Relaxed structures from a DFT study of interstitial He at the threading edge (a-type) dislocation in SiC (P63mc)

They can include metastable forms and reference structures, such as a clean host or a free molecule. Learned potentials proposed many of the starting structures, and made any amorphous part.

The defect in the dipole's cell (C240HeSi240, charge -2), relaxed in r2SCAN:
481
Lattice="13.9724 -16.1839 0.0157 16.7774 16.1839 -0.0009 0 0 10.0766" pbc="T T T"
Si 7.483 -5.982 0.006
Si 3.008 -3.277 0.006
Si 8.901 -3.333 0.009
Si 11.85 -3.198 0.008
Si 18.029 -3.041 0.015
Si 24.575 -3.048 0.018
Si 21.31 -2.902 0.022
Si 9.944 -0.523 0.006
Si 12.96 -0.444 0.006
Si 16.02 -0.382 0.011
Si 26.506 -0.404 0.017
Si 23.365 -0.29 0.041
Si 4.052 2.111 0.009
Si 7.65 2.101 0.021
Si 19.82 2.55 0.007
Si 22.564 2.524 0.023
Si 21.185 5.176 0.014
Si 19.652 7.712 0.005
Si 16.812 13.041 0.001
Si 13.746 13.078 -0.001
Si 4.804 -0.777 0.077
Si 7.108 -0.804 0.111
Si 19.143 -0.253 0.104
C 14.852 -13.966 1.898
C 10.431 -11.253 1.89
C 13.499 -11.275 1.897
C 16.632 -11.309 1.906
C 8.995 -8.601 1.885
C 12.037 -8.607 1.893
C 15.117 -8.588 1.899
C 18.235 -8.557 1.905
C 21.332 -8.53 1.908
C 7.481 -6.016 1.878
C 10.499 -5.966 1.888
C 13.526 -5.907 1.895
C 16.613 -5.842 1.899
C 19.76 -5.706 1.91
C 22.892 -5.729 1.906
C 5.955 -3.479 1.85
C 8.901 -3.366 1.886
C 3.023 -3.271 1.888
C 11.843 -3.226 1.897
C 14.872 -3.169 1.898
C 17.997 -3.051 1.908
C 24.627 -3.079 1.91
C 21.369 -2.854 1.905
C 7.285 -0.761 1.938
C 4.673 -0.688 1.926
C 1.841 -0.496 1.875
C 10.019 -0.545 1.885
C 12.946 -0.456 1.89
C 15.93 -0.398 1.892
C 26.568 -0.416 1.902
C 29.607 -0.446 1.897
C 23.539 -0.316 1.9
C 18.86 -0.141 1.913
C 4.112 2.096 1.895
C 7.506 2.059 1.903
C 10.772 2.217 1.892
C 13.873 2.298 1.882
C 25.51 2.308 1.882
C 28.525 2.25 1.892
C 16.84 2.4 1.863
C 19.758 2.522 1.858
C 22.586 2.46 1.882
C 5.821 4.82 1.892
C 8.976 4.891 1.899
C 12.101 4.977 1.89
C 15.156 5.036 1.882
C 24.19 5.016 1.882
C 18.166 5.088 1.877
C 21.183 5.115 1.882
C 22.722 7.637 1.88
C 10.467 7.68 1.891
C 13.564 7.697 1.887
C 16.615 7.709 1.883
C 19.653 7.681 1.881
C 21.199 10.208 1.876
C 18.179 10.323 1.884
C 12.059 10.386 1.888
C 15.142 10.371 1.886
C 16.822 13.026 1.888
C 13.772 13.058 1.889
Si 13.215 -14.862 2.526
Si 11.92 -12.164 2.525
Si 15.021 -12.182 2.522
Si 10.498 -9.497 2.525
Si 13.566 -9.494 2.525
Si 16.674 -9.486 2.524
Si 19.791 -9.497 2.524
Si 8.998 -6.868 2.524
Si 5.945 -6.833 2.523
Si 12.028 -6.84 2.525
Si 15.095 -6.782 2.524
Si 18.218 -6.693 2.525
Si 21.325 -6.653 2.528
Si 4.448 -4.26 2.516
Si 7.452 -4.302 2.517
Si 10.417 -4.215 2.523
Si 13.407 -4.119 2.524
Si 16.505 -4.026 2.527
Si 26.136 -4.007 2.534
Si 22.944 -3.866 2.545
Si 19.724 -3.788 2.54
Si 5.971 -1.78 2.511
Si 8.719 -1.62 2.522
Si 3.19 -1.51 2.533
Si 11.558 -1.438 2.521
Si 14.536 -1.375 2.519
Si 24.935 -1.3 2.538
Si 28.018 -1.348 2.531
Si 17.621 -1.25 2.53
Si 5.723 0.968 2.468
Si 9.288 1.181 2.504
Si 2.375 1.253 2.504
Si 12.438 1.32 2.513
Si 15.472 1.384 2.512
Si 23.945 1.444 2.521
Si 26.931 1.353 2.527
Si 18.387 1.526 2.498
Si 4.213 3.917 2.499
Si 7.422 3.9 2.499
Si 10.593 4.022 2.509
Si 13.684 4.086 2.513
Si 16.7 4.149 2.51
Si 25.647 4.066 2.522
Si 19.694 4.227 2.523
Si 22.649 4.177 2.53
Si 8.928 6.733 2.514
Si 24.228 6.745 2.523
Si 12.034 6.781 2.515
Si 15.101 6.804 2.517
Si 18.133 6.82 2.52
Si 21.181 6.822 2.525
Si 19.665 9.401 2.522
Si 10.472 9.511 2.516
Si 13.586 9.482 2.517
Si 16.641 9.461 2.52
Si 15.259 12.142 2.519
Si 18.268 12.07 2.522
Si 17.069 14.801 2.516
Si 21.792 -0.941 2.614
Si 21.13 1.478 2.589
C 5.956 -1.866 4.329
C 13.261 -14.866 4.426
C 11.942 -12.171 4.421
C 15.038 -12.187 4.423
C 10.506 -9.505 4.416
C 13.573 -9.501 4.421
C 16.677 -9.492 4.427
C 19.792 -9.516 4.433
C 9.001 -6.877 4.408
C 12.026 -6.852 4.416
C 5.944 -6.836 4.404
C 15.089 -6.791 4.425
C 18.215 -6.708 4.433
C 21.326 -6.679 4.436
C 4.443 -4.284 4.389
C 7.454 -4.33 4.393
C 10.413 -4.241 4.406
C 13.384 -4.134 4.42
C 16.484 -4.037 4.43
C 22.986 -3.956 4.45
C 26.168 -4.017 4.434
C 19.726 -3.817 4.442
C 8.75 -1.698 4.402
C 3.234 -1.53 4.408
C 11.523 -1.465 4.416
C 14.501 -1.396 4.416
C 28.064 -1.359 4.427
C 17.586 -1.27 4.419
C 24.975 -1.306 4.431
C 21.904 -1.238 4.409
C 5.657 1.052 4.414
C 9.257 1.177 4.422
C 2.41 1.258 4.416
C 12.379 1.308 4.418
C 26.974 1.346 4.422
C 15.404 1.37 4.414
C 23.969 1.419 4.411
C 18.305 1.577 4.394
C 21.085 1.647 4.399
C 4.215 3.925 4.409
C 7.411 3.871 4.413
C 10.577 4.008 4.414
C 13.659 4.072 4.413
C 25.663 4.056 4.416
C 16.671 4.154 4.408
C 22.664 4.202 4.406
C 19.655 4.288 4.399
C 8.922 6.713 4.417
C 12.031 6.765 4.415
C 15.093 6.801 4.411
C 18.118 6.836 4.404
C 21.179 6.833 4.402
C 24.236 6.751 4.409
C 19.663 9.398 4.4
C 10.489 9.478 4.42
C 13.596 9.475 4.415
C 16.646 9.463 4.407
C 15.286 12.136 4.411
C 18.287 12.064 4.401
C 17.118 14.787 4.412
Si 14.875 -13.972 5.046
Si 10.435 -11.269 5.045
Si 13.508 -11.284 5.043
Si 16.636 -11.312 5.038
Si 8.996 -8.611 5.044
Si 12.038 -8.618 5.044
Si 15.117 -8.591 5.042
Si 18.236 -8.562 5.043
Si 21.332 -8.538 5.045
Si 7.478 -6.036 5.043
Si 10.495 -5.983 5.044
Si 13.518 -5.914 5.043
Si 16.61 -5.84 5.044
Si 22.914 -5.76 5.047
Si 19.761 -5.709 5.04
Si 5.952 -3.525 5.047
Si 8.894 -3.423 5.049
Si 3.047 -3.286 5.035
Si 11.821 -3.241 5.042
Si 14.85 -3.17 5.041
Si 24.643 -3.076 5.044
Si 17.992 -3.032 5.04
Si 21.438 -2.897 5.045
Si 4.789 -0.703 5.001
Si 12.907 -0.472 5.045
Si 15.925 -0.4 5.038
Si 26.589 -0.427 5.046
Si 23.458 -0.345 5.027
Si 18.963 -0.093 4.963
Si 7.501 2.019 5.037
Si 4.108 2.111 5.02
Si 10.753 2.208 5.037
Si 28.544 2.236 5.047
Si 13.846 2.277 5.039
Si 25.503 2.279 5.047
Si 16.809 2.387 5.047
Si 22.559 2.432 5.022
Si 19.716 2.549 5.026
Si 5.82 4.811 5.028
Si 8.97 4.87 5.026
Si 12.095 4.961 5.032
Si 15.147 5.023 5.036
Si 24.19 5.006 5.043
Si 18.145 5.096 5.038
Si 21.175 5.101 5.031
Si 22.718 7.626 5.041
Si 10.473 7.663 5.032
Si 13.565 7.689 5.035
Si 16.611 7.707 5.037
Si 19.649 7.672 5.038
Si 21.197 10.193 5.04
Si 18.187 10.316 5.036
Si 12.069 10.381 5.035
Si 15.152 10.368 5.037
Si 16.851 13.019 5.036
Si 13.8 13.056 5.034
Si 7.266 -1.02 5.097
Si 9.961 -0.562 5.063
Si 1.913 -0.506 5.056
Si 29.654 -0.456 5.053
C 14.867 -13.967 6.94
C 13.504 -11.271 6.933
C 16.628 -11.306 6.934
C 10.44 -11.249 6.931
C 9.006 -8.58 6.925
C 12.039 -8.598 6.931
C 15.115 -8.586 6.936
C 18.234 -8.572 6.942
C 21.333 -8.544 6.945
C 7.484 -6.001 6.918
C 10.494 -5.947 6.926
C 13.519 -5.898 6.934
C 16.611 -5.847 6.942
C 19.751 -5.738 6.943
C 5.953 -3.501 6.908
C 8.869 -3.351 6.915
C 3.041 -3.282 6.905
C 11.812 -3.218 6.927
C 14.855 -3.163 6.933
C 17.988 -3.071 6.939
C 24.614 -3.069 6.945
C 5.131 -0.785 6.875
C 6.771 -0.809 6.889
C 2.037 -0.51 6.938
C 9.803 -0.548 6.94
C 12.868 -0.464 6.932
C 29.682 -0.451 6.941
C 15.91 -0.41 6.924
C 26.605 -0.419 6.937
C 18.96 -0.303 6.866
C 23.546 -0.335 6.922
C 4.108 2.115 6.924
C 7.584 2.091 6.935
C 10.793 2.23 6.933
C 28.544 2.247 6.935
C 13.872 2.294 6.93
C 25.519 2.301 6.933
C 16.861 2.364 6.93
C 19.733 2.597 6.9
C 22.635 2.563 6.891
C 5.83 4.8 6.93
C 8.994 4.903 6.922
C 12.109 4.984 6.925
C 15.162 5.032 6.924
C 18.153 5.12 6.918
C 24.21 5.057 6.922
C 21.181 5.174 6.903
C 10.471 7.681 6.928
C 13.567 7.703 6.926
C 16.612 7.725 6.921
C 19.647 7.707 6.914
C 22.725 7.668 6.917
C 21.197 10.22 6.914
C 18.183 10.335 6.917
C 12.058 10.395 6.93
C 15.147 10.384 6.924
C 16.849 13.031 6.92
C 13.785 13.066 6.925
C 22.887 -5.742 6.951
C 21.322 -2.902 6.951
Si 4.578 -2.495 7.546
Si 19.489 -2.066 7.545
Si 17.322 0.588 7.549
Si 20.115 0.916 7.539
Si 22.333 0.878 7.541
Si 13.354 -13.05 7.566
Si 16.521 -13.109 7.567
Si 11.987 -10.371 7.564
Si 15.081 -10.388 7.563
Si 18.229 -10.424 7.564
Si 8.962 -10.318 7.566
Si 7.488 -7.718 7.564
Si 10.52 -7.705 7.565
Si 13.566 -7.689 7.563
Si 16.661 -7.664 7.564
Si 19.777 -7.598 7.564
Si 22.88 -7.581 7.57
Si 5.956 -5.186 7.564
Si 8.961 -5.098 7.568
Si 11.967 -5.003 7.563
Si 15.023 -4.96 7.563
Si 18.134 -4.877 7.563
Si 24.491 -4.864 7.569
Si 21.316 -4.764 7.564
Si 7.341 -2.547 7.57
Si 10.245 -2.329 7.564
Si 13.257 -2.253 7.561
Si 16.328 -2.191 7.561
Si 26.257 -2.191 7.568
Si 23.092 -2.094 7.566
Si 3.756 0.34 7.565
Si 8.088 0.337 7.585
Si 0.56 0.445 7.559
Si 11.236 0.453 7.567
Si 14.303 0.513 7.563
Si 25.151 0.532 7.566
Si 28.206 0.477 7.569
Si 5.84 2.931 7.567
Si 9.127 3.095 7.556
Si 12.282 3.192 7.558
Si 27.068 3.168 7.566
Si 15.324 3.252 7.562
Si 24.125 3.323 7.564
Si 18.25 3.385 7.565
Si 21.192 3.475 7.555
Si 7.389 5.782 7.551
Si 10.523 5.864 7.553
Si 13.617 5.916 7.556
Si 22.713 5.949 7.563
Si 16.642 5.97 7.56
Si 19.658 5.986 7.56
Si 21.188 8.504 7.56
Si 12.023 8.598 7.555
Si 15.099 8.611 7.557
Si 18.143 8.588 7.557
Si 19.727 11.155 7.557
Si 13.635 11.287 7.555
Si 16.704 11.261 7.556
Si 18.423 13.9 7.555
Si 15.381 13.959 7.554
He 21.276 -0.969 8.435
C 8.953 -10.311 9.449
C 7.491 -7.7 9.444
C 5.96 -5.154 9.436
C 4.521 -2.481 9.429
C 7.397 -2.505 9.436
C 3.569 0.369 9.434
C 8.28 0.376 9.442
C 11.336 0.476 9.449
C 17.436 0.61 9.435
C 20.405 0.884 9.441
C 22.052 0.862 9.448
C 15.359 3.275 9.443
C 24.096 3.322 9.438
C 18.296 3.386 9.431
C 21.201 3.52 9.422
C 16.656 5.976 9.445
C 19.663 6.007 9.439
C 22.719 5.97 9.44
C 21.194 8.519 9.442
C 15.097 8.619 9.45
C 18.14 8.598 9.445
C 19.715 11.163 9.446
C 16.689 11.271 9.45
C 18.376 13.912 9.447
C 15.338 13.967 9.449
C 14.44 -15.725 9.458
C 16.495 -13.099 9.471
C 13.324 -13.038 9.461
C 11.978 -10.36 9.457
C 15.073 -10.381 9.465
C 18.229 -10.428 9.471
C 10.522 -7.696 9.453
C 13.567 -7.679 9.461
C 16.664 -7.662 9.466
C 19.775 -7.596 9.472
C 22.878 -7.58 9.474
C 8.977 -5.079 9.451
C 11.981 -4.987 9.458
C 15.037 -4.95 9.462
C 18.142 -4.873 9.467
C 24.479 -4.858 9.47
C 21.313 -4.774 9.475
C 10.292 -2.305 9.453
C 13.301 -2.237 9.458
C 16.373 -2.182 9.463
C 26.216 -2.185 9.469
C 19.546 -2.068 9.486
C 23.042 -2.093 9.479
C 14.38 0.533 9.452
C 28.136 0.49 9.461
C 25.048 0.554 9.459
C 5.843 2.889 9.465
C 9.155 3.111 9.463
C 12.316 3.211 9.454
C 27.041 3.185 9.451
C 7.389 5.78 9.459
C 10.531 5.875 9.457
C 13.627 5.929 9.45
C 12.02 8.605 9.453
C 13.619 11.293 9.452
Si 14.817 -13.961 10.085
Si 13.484 -11.264 10.083
Si 16.614 -11.299 10.085
Si 10.418 -11.242 10.083
Si 8.995 -8.578 10.084
Si 12.034 -8.591 10.082
Si 15.113 -8.577 10.082
Si 18.235 -8.563 10.083
Si 21.333 -8.531 10.086
Si 10.502 -5.941 10.083
Si 13.533 -5.884 10.082
Si 16.625 -5.83 10.081
Si 19.754 -5.727 10.088
Si 22.879 -5.724 10.087
Si 5.952 -3.439 10.065
Si 14.895 -3.141 10.084
Si 1.906 -0.498 10.069
Si 29.599 -0.441 10.088
Si 10.851 2.244 10.078
Si 13.936 2.307 10.074
Si 25.463 2.312 10.081
Si 28.491 2.254 10.084
Si 16.933 2.371 10.067
Si 5.831 4.802 10.068
Si 9.01 4.918 10.076
Si 12.13 4.997 10.074
Si 15.187 5.04 10.074
Si 24.184 5.042 10.084
Si 18.186 5.106 10.08
Si 10.474 7.694 10.072
Si 13.571 7.712 10.074
Si 16.62 7.722 10.077
Si 22.726 7.671 10.082
Si 21.2 10.236 10.079
Si 18.172 10.335 10.078
Si 12.044 10.407 10.072
Si 15.135 10.389 10.075

The defect in the dipole's cell (C240HeSi240, charge +2, net moment 2 μB), relaxed in r2SCAN:
481
Lattice="13.9724 -16.1839 0.0157 16.7774 16.1839 -0.0009 0 0 10.0766" pbc="T T T"
Si 3.014 -3.277 0.002
Si 4.819 -0.771 0.05
Si 19.137 -0.257 0.04
Si 4.056 2.12 0.008
Si 7.638 2.112 0.019
Si 9.005 4.926 0.002
Si 7.109 -0.806 0.072
C 5.965 -3.486 1.848
C 18.833 -0.11 1.844
C 19.724 2.56 1.85
C 14.859 -13.967 1.9
C 10.434 -11.26 1.889
C 13.503 -11.277 1.898
C 16.634 -11.305 1.909
C 8.998 -8.612 1.882
C 12.039 -8.613 1.892
C 15.118 -8.587 1.901
C 18.235 -8.552 1.908
C 21.333 -8.524 1.911
C 7.483 -6.03 1.875
C 10.5 -5.977 1.886
C 13.525 -5.908 1.895
C 16.613 -5.84 1.9
C 19.762 -5.706 1.912
C 22.899 -5.735 1.905
C 8.902 -3.384 1.882
C 3.04 -3.272 1.887
C 11.836 -3.23 1.895
C 14.868 -3.164 1.899
C 24.636 -3.074 1.905
C 18.003 -3.045 1.91
C 21.395 -2.884 1.894
C 4.731 -0.663 1.918
C 7.288 -0.749 1.912
C 1.889 -0.489 1.868
C 9.961 -0.531 1.873
C 12.912 -0.45 1.884
C 15.921 -0.384 1.888
C 26.568 -0.414 1.896
C 29.628 -0.445 1.895
C 23.502 -0.308 1.887
C 4.113 2.107 1.899
C 7.494 2.065 1.905
C 10.759 2.218 1.894
C 28.53 2.246 1.892
C 13.859 2.301 1.884
C 25.508 2.3 1.88
C 16.826 2.408 1.865
C 22.59 2.448 1.856
C 5.82 4.829 1.895
C 8.972 4.896 1.902
C 12.095 4.98 1.892
C 15.15 5.039 1.882
C 24.193 5.004 1.876
C 18.155 5.097 1.875
C 21.183 5.112 1.878
C 22.725 7.628 1.876
C 10.468 7.684 1.893
C 13.564 7.7 1.887
C 16.615 7.711 1.882
C 19.655 7.677 1.878
C 21.206 10.2 1.873
C 18.187 10.322 1.882
C 12.064 10.389 1.887
C 15.147 10.373 1.885
C 16.836 13.027 1.886
C 13.783 13.06 1.887
Si 13.229 -14.859 2.528
Si 11.929 -12.165 2.526
Si 15.026 -12.181 2.525
Si 10.503 -9.502 2.524
Si 13.569 -9.497 2.527
Si 16.673 -9.485 2.528
Si 19.79 -9.493 2.528
Si 9 -6.88 2.524
Si 5.948 -6.842 2.522
Si 12.029 -6.849 2.525
Si 15.092 -6.787 2.527
Si 18.213 -6.701 2.53
Si 21.328 -6.662 2.532
Si 4.454 -4.273 2.518
Si 7.455 -4.325 2.519
Si 10.417 -4.235 2.525
Si 13.4 -4.128 2.526
Si 16.496 -4.037 2.527
Si 26.158 -4.01 2.533
Si 22.984 -3.91 2.537
Si 19.72 -3.836 2.541
Si 5.991 -1.815 2.535
Si 8.704 -1.671 2.54
Si 3.224 -1.525 2.541
Si 11.531 -1.459 2.526
Si 14.511 -1.383 2.515
Si 28.036 -1.352 2.531
Si 17.585 -1.258 2.499
Si 24.962 -1.307 2.535
Si 5.709 1.016 2.476
Si 9.261 1.201 2.508
Si 2.386 1.266 2.508
Si 12.413 1.33 2.514
Si 15.444 1.399 2.509
Si 23.959 1.449 2.524
Si 26.946 1.356 2.526
Si 18.36 1.554 2.48
Si 4.213 3.929 2.504
Si 7.416 3.911 2.503
Si 10.584 4.029 2.512
Si 13.671 4.096 2.514
Si 25.659 4.065 2.521
Si 16.687 4.168 2.509
Si 22.655 4.197 2.522
Si 19.679 4.271 2.52
Si 8.927 6.737 2.517
Si 24.233 6.742 2.521
Si 12.033 6.786 2.517
Si 15.099 6.812 2.517
Si 18.131 6.833 2.518
Si 21.184 6.828 2.522
Si 19.67 9.4 2.521
Si 10.484 9.506 2.517
Si 13.593 9.484 2.517
Si 16.647 9.465 2.519
Si 15.272 12.142 2.518
Si 18.279 12.068 2.522
Si 17.094 14.795 2.518
Si 21.939 -1.151 2.591
Si 21.11 1.669 2.589
He 19.798 -1.518 3.573
C 5.96 -1.874 4.332
C 13.276 -14.867 4.426
C 11.951 -12.173 4.421
C 15.045 -12.187 4.425
C 10.51 -9.51 4.415
C 13.577 -9.503 4.422
C 16.68 -9.49 4.43
C 19.793 -9.51 4.437
C 9.001 -6.886 4.406
C 12.026 -6.857 4.416
C 5.945 -6.847 4.401
C 15.087 -6.793 4.426
C 18.215 -6.706 4.436
C 21.328 -6.672 4.439
C 4.449 -4.292 4.387
C 7.453 -4.341 4.392
C 10.407 -4.248 4.405
C 13.376 -4.139 4.419
C 16.474 -4.045 4.431
C 26.179 -4.016 4.433
C 22.991 -3.929 4.448
C 19.728 -3.821 4.449
C 8.732 -1.705 4.4
C 3.252 -1.533 4.405
C 11.494 -1.471 4.412
C 14.455 -1.405 4.409
C 28.089 -1.362 4.423
C 17.518 -1.303 4.401
C 25.02 -1.31 4.422
C 22.039 -1.249 4.393
C 5.669 1.055 4.419
C 9.244 1.181 4.423
C 2.423 1.259 4.418
C 12.365 1.31 4.419
C 26.994 1.344 4.419
C 15.39 1.382 4.413
C 24.003 1.422 4.408
C 18.298 1.563 4.397
C 21.145 1.665 4.375
C 4.219 3.928 4.413
C 7.409 3.877 4.416
C 10.571 4.013 4.416
C 13.652 4.079 4.414
C 25.674 4.054 4.414
C 16.669 4.156 4.407
C 19.666 4.246 4.398
C 22.672 4.192 4.399
C 8.922 6.719 4.42
C 24.237 6.741 4.405
C 12.029 6.773 4.417
C 15.095 6.801 4.411
C 18.127 6.821 4.402
C 21.179 6.817 4.399
C 19.668 9.39 4.398
C 10.487 9.493 4.422
C 13.601 9.476 4.414
C 16.654 9.456 4.406
C 15.299 12.132 4.409
C 18.298 12.06 4.4
C 17.14 14.785 4.41
Si 14.887 -13.969 5.05
Si 10.45 -11.268 5.045
Si 13.516 -11.284 5.045
Si 16.638 -11.31 5.043
Si 9.001 -8.618 5.044
Si 12.042 -8.622 5.045
Si 15.118 -8.596 5.046
Si 18.236 -8.567 5.048
Si 21.332 -8.541 5.05
Si 7.479 -6.048 5.044
Si 10.494 -5.993 5.045
Si 13.514 -5.923 5.045
Si 16.603 -5.854 5.048
Si 3.055 -3.292 5.037
Si 11.809 -3.25 5.045
Si 14.833 -3.183 5.045
Si 4.795 -0.692 5.006
Si 12.861 -0.466 5.047
Si 15.811 -0.38 5.049
Si 26.635 -0.423 5.048
Si 23.572 -0.322 5.04
Si 7.494 2.032 5.043
Si 4.109 2.119 5.029
Si 10.736 2.217 5.041
Si 28.567 2.239 5.048
Si 13.817 2.294 5.043
Si 25.545 2.289 5.049
Si 22.626 2.448 5.04
Si 5.819 4.816 5.034
Si 8.965 4.876 5.03
Si 12.084 4.971 5.035
Si 15.136 5.033 5.039
Si 24.207 5.006 5.043
Si 18.149 5.09 5.041
Si 21.181 5.096 5.033
Si 22.721 7.618 5.04
Si 10.47 7.668 5.035
Si 13.565 7.693 5.037
Si 16.616 7.704 5.038
Si 19.654 7.668 5.038
Si 21.201 10.184 5.041
Si 18.194 10.312 5.037
Si 12.078 10.381 5.038
Si 15.161 10.365 5.037
Si 16.864 13.016 5.037
Si 13.819 13.054 5.035
Si 22.912 -5.761 5.055
Si 19.76 -5.729 5.05
Si 5.956 -3.537 5.054
Si 8.889 -3.433 5.053
Si 17.972 -3.073 5.056
Si 24.673 -3.077 5.052
Si 21.437 -2.934 5.079
Si 7.257 -0.996 5.102
Si 9.938 -0.554 5.062
Si 1.929 -0.501 5.056
Si 29.679 -0.454 5.053
Si 16.775 2.415 5.053
Si 19.724 2.521 5.055
Si 18.53 -0.056 5.155
C 14.876 -13.966 6.943
C 10.444 -11.253 6.93
C 13.509 -11.272 6.935
C 16.632 -11.303 6.938
C 9.006 -8.589 6.923
C 12.041 -8.601 6.931
C 15.117 -8.585 6.938
C 18.235 -8.568 6.946
C 21.333 -8.538 6.949
C 7.485 -6.008 6.917
C 10.493 -5.954 6.925
C 13.518 -5.899 6.934
C 16.61 -5.845 6.944
C 19.752 -5.732 6.95
C 5.955 -3.505 6.909
C 8.868 -3.356 6.914
C 3.046 -3.285 6.904
C 11.807 -3.221 6.926
C 14.849 -3.163 6.933
C 17.991 -3.067 6.946
C 24.614 -3.063 6.946
C 5.134 -0.785 6.875
C 6.766 -0.807 6.893
C 2.05 -0.51 6.936
C 9.789 -0.547 6.936
C 12.844 -0.464 6.93
C 29.697 -0.453 6.94
C 15.876 -0.404 6.928
C 26.621 -0.421 6.936
C 18.917 -0.308 6.901
C 23.575 -0.336 6.915
C 4.113 2.119 6.928
C 7.578 2.098 6.936
C 10.781 2.235 6.935
C 28.554 2.245 6.936
C 13.859 2.299 6.932
C 25.529 2.298 6.932
C 16.85 2.373 6.93
C 22.632 2.532 6.898
C 19.737 2.567 6.906
C 5.83 4.806 6.934
C 8.99 4.909 6.925
C 12.103 4.99 6.927
C 15.158 5.036 6.925
C 24.209 5.043 6.92
C 18.158 5.11 6.917
C 21.183 5.159 6.9
C 10.469 7.69 6.931
C 13.568 7.707 6.927
C 16.617 7.721 6.92
C 19.65 7.7 6.912
C 22.725 7.658 6.915
C 21.2 10.214 6.913
C 18.188 10.331 6.915
C 12.061 10.399 6.93
C 15.154 10.382 6.923
C 16.858 13.029 6.918
C 13.794 13.065 6.923
C 22.884 -5.727 6.954
C 21.317 -2.863 6.967
Si 4.58 -2.497 7.543
Si 22.336 0.832 7.536
Si 20.113 0.888 7.546
Si 16.525 -13.104 7.571
Si 13.365 -13.049 7.568
Si 11.994 -10.373 7.565
Si 15.084 -10.388 7.566
Si 18.228 -10.422 7.569
Si 8.967 -10.324 7.565
Si 7.49 -7.725 7.562
Si 10.522 -7.712 7.564
Si 13.566 -7.693 7.565
Si 16.659 -7.668 7.567
Si 19.776 -7.603 7.57
Si 22.878 -7.58 7.573
Si 5.958 -5.192 7.564
Si 8.962 -5.106 7.567
Si 11.963 -5.01 7.563
Si 15.017 -4.966 7.564
Si 18.129 -4.887 7.567
Si 24.498 -4.862 7.568
Si 21.314 -4.771 7.574
Si 7.342 -2.551 7.564
Si 10.24 -2.331 7.561
Si 13.243 -2.256 7.561
Si 16.314 -2.198 7.565
Si 26.273 -2.192 7.567
Si 19.505 -2.079 7.559
Si 23.095 -2.078 7.569
Si 3.76 0.346 7.563
Si 8.08 0.347 7.579
Si 0.573 0.447 7.558
Si 11.213 0.459 7.565
Si 14.259 0.523 7.568
Si 25.181 0.536 7.567
Si 28.228 0.478 7.57
Si 17.242 0.621 7.585
Si 5.837 2.938 7.57
Si 9.116 3.104 7.559
Si 12.264 3.202 7.561
Si 27.084 3.169 7.567
Si 15.301 3.267 7.566
Si 24.135 3.314 7.561
Si 18.248 3.386 7.564
Si 21.198 3.469 7.551
Si 7.386 5.786 7.555
Si 10.516 5.871 7.556
Si 13.609 5.923 7.558
Si 22.718 5.945 7.56
Si 16.641 5.972 7.559
Si 19.661 5.986 7.559
Si 21.192 8.5 7.559
Si 12.024 8.601 7.556
Si 15.101 8.612 7.557
Si 18.146 8.587 7.556
Si 19.732 11.152 7.556
Si 13.643 11.285 7.554
Si 16.711 11.259 7.555
Si 18.43 13.899 7.553
Si 15.393 13.958 7.553
C 8.954 -10.32 9.446
C 7.493 -7.708 9.441
C 5.964 -5.158 9.435
C 8.978 -5.085 9.449
C 4.529 -2.479 9.428
C 7.401 -2.51 9.429
C 3.579 0.374 9.433
C 8.278 0.386 9.433
C 0.479 0.459 9.443
C 11.323 0.481 9.447
C 17.414 0.613 9.444
C 22.04 0.838 9.427
C 20.402 0.878 9.429
C 15.348 3.276 9.446
C 24.099 3.312 9.433
C 18.289 3.383 9.428
C 21.2 3.513 9.417
C 16.654 5.975 9.443
C 19.665 6.001 9.437
C 22.72 5.961 9.437
C 21.197 8.514 9.44
C 15.1 8.618 9.449
C 18.144 8.595 9.444
C 19.721 11.161 9.445
C 16.696 11.271 9.449
C 18.385 13.914 9.445
C 15.347 13.967 9.448
C 16.5 -13.096 9.474
C 13.329 -13.04 9.463
C 11.98 -10.364 9.457
C 15.075 -10.379 9.467
C 18.229 -10.421 9.475
C 10.522 -7.702 9.452
C 13.567 -7.679 9.462
C 16.664 -7.658 9.469
C 19.775 -7.588 9.476
C 22.878 -7.571 9.476
C 11.978 -4.989 9.458
C 15.035 -4.948 9.463
C 18.143 -4.866 9.471
C 24.483 -4.854 9.469
C 21.315 -4.761 9.479
C 10.289 -2.303 9.451
C 13.296 -2.235 9.458
C 16.369 -2.177 9.465
C 26.223 -2.186 9.467
C 19.563 -2.054 9.48
C 23.04 -2.083 9.471
C 14.362 0.536 9.455
C 25.049 0.546 9.459
C 28.144 0.487 9.461
C 5.844 2.895 9.468
C 9.148 3.118 9.467
C 12.305 3.214 9.457
C 27.045 3.179 9.452
C 7.388 5.789 9.462
C 10.527 5.881 9.459
C 13.623 5.932 9.451
C 12.021 8.609 9.454
C 13.625 11.294 9.451
Si 14.826 -13.96 10.086
Si 13.489 -11.265 10.085
Si 16.615 -11.295 10.088
Si 10.424 -11.244 10.082
Si 8.998 -8.584 10.081
Si 12.036 -8.595 10.082
Si 15.112 -8.577 10.084
Si 18.233 -8.561 10.086
Si 21.333 -8.527 10.089
Si 7.485 -5.99 10.079
Si 10.502 -5.949 10.081
Si 13.528 -5.889 10.082
Si 16.619 -5.834 10.082
Si 19.753 -5.729 10.087
Si 22.888 -5.726 10.082
Si 5.956 -3.444 10.057
Si 8.902 -3.341 10.078
Si 11.843 -3.203 10.081
Si 14.885 -3.147 10.081
Si 24.592 -3.052 10.083
Si 18.026 -3.047 10.083
Si 21.328 -2.896 10.069
Si 1.922 -0.496 10.059
Si 9.923 -0.519 10.063
Si 12.932 -0.444 10.074
Si 15.988 -0.384 10.077
Si 26.523 -0.408 10.084
Si 29.615 -0.443 10.084
Si 23.369 -0.294 10.08
Si 10.834 2.251 10.078
Si 13.915 2.315 10.075
Si 25.475 2.31 10.077
Si 28.503 2.253 10.083
Si 16.913 2.388 10.066
Si 22.569 2.516 10.062
Si 19.812 2.558 10.061
Si 5.829 4.811 10.072
Si 12.123 5.004 10.076
Si 15.178 5.05 10.074
Si 24.19 5.04 10.076
Si 18.183 5.115 10.075
Si 21.188 5.179 10.083
Si 10.476 7.699 10.074
Si 13.572 7.716 10.074
Si 16.621 7.726 10.076
Si 19.655 7.713 10.078
Si 22.729 7.668 10.078
Si 21.204 10.232 10.077
Si 18.178 10.336 10.077
Si 12.054 10.408 10.071
Si 15.142 10.39 10.074
Si 16.822 13.041 10.075
Si 13.761 13.075 10.073
